First-principles data

With HSE06 hybrid DFT, we obtain for the (11-20) facet of trigonal Al1 N2 Ta1 [P3m1] (6.2 Å film) a computed minimum vertical band gap of 1.157 eV.